DFT results

Q: What does r2SCAN give for Ta2SiGe3 (space group Amm2, no. 38)?
A: The average bond length from Si to its 10 closest atoms is 2.758 Å.

Q: What does r2SCAN give for PtPdV6Si2Ge2 (space group Pm, no. 6)?
A: The average bond length from Si to its 10 closest atoms is 2.613 Å and the average bond length from Ge to its 10 closest atoms is 2.622 Å.

Task: estimate the r2SCAN result for Ru8Si3Ge (space group Pm, no. 6).
Answer: average bond length from Si to its 10 closest atoms 2.590 Å and average bond length from Ge to its 10 closest atoms 2.612 Å

Task: estimate the PBEsol result for Cr2SnSi3 (space group C2, no. 5).
Answer: average bond length from Si to its 10 closest atoms 2.618 Å and average bond length from Sn to its 10 closest atoms 2.631 Å

Task: estimate the r2SCAN result for TaNb2Si5Ge (space group P1).
Answer: average bond length from Si to its 10 closest atoms 2.707 Å